DFT results

* Mg substituting for Ir at the Σ5 (310)[001] symmetric tilt grain boundary in CsCl-type IrAl, substituting for Ir 1.3 Å from the boundary plane, one solute atom per 0.85 nm²: r²SCAN (remark: not checked against measurements) segregation energy from a substitutional site in bulk IrAl (negative if bound) -1.05 eV